First-principles data

Crystal & System & Functional & Remark & Result \\
\hline
gaseous HSO2 & name: hydridodioxosulfur & binary-encounter-Bethe (BEB) theory on G0W0 levels//ωB97X-D3(BJ) & not checked against measurements & total electron-impact ionization cross section at 12 eV 0.0547 Å²; total electron-impact ionization cross section at 15 eV 0.441 Å²; total electron-impact ionization cross section at 20 eV 1.55 Å²; total electron-impact ionization cross section at 30 eV 3.53 Å²; total electron-impact ionization cross section at 50 eV 5.48 Å²; total electron-impact ionization cross section at 70 eV 6.12 Å² \\
gaseous GaCl3(py) & name: trichloro(pyridine)gallium & binary-encounter-Bethe (BEB) theory on Hartree-Fock orbitals with an ωB97M-V threshold & not checked against measurements & total electron-impact ionization cross section at 12 eV 0.348 Å² \\
gaseous SnEtCl3 & name: trichloro(ethyl)tin & binary-encounter-Bethe (BEB) theory on G0W0 levels//ωB97X-D3(BJ) & not checked against measurements & total electron-impact ionization cross section at 12 eV 0.149 Å²; total electron-impact ionization cross section at 15 eV 2.50 Å²; total electron-impact ionization cross section at 20 eV 7.31 Å²; total electron-impact ionization cross section at 30 eV 13.8 Å²; total electron-impact ionization cross section at 50 eV 18.7 Å²; total electron-impact ionization cross section at 70 eV 19.5 Å² \\
gaseous GaMe2(OCH2CF3) & name: dimethyl(2,2,2-trifluoroethoxo)gallium & binary-encounter-Bethe (BEB) theory on G0W0 levels//ωB97X-D3(BJ) & not checked against measurements & total electron-impact ionization cross section at 12 eV 0.328 Å²; total electron-impact ionization cross section at 15 eV 1.36 Å²; total electron-impact ionization cross section at 20 eV 4.67 Å²; total electron-impact ionization cross section at 30 eV 10.3 Å²; total electron-impact ionization cross section at 50 eV 15.9 Å²; total electron-impact ionization cross section at 70 eV 17.8 Å² \\